DFT results

crystal & symmetry & functional & mean distance from Ba to its 4 nearest neighbours [Å] \\
\hline
BaCaCu4Si4N2 & Cmmm & r²SCAN & 2.805 \\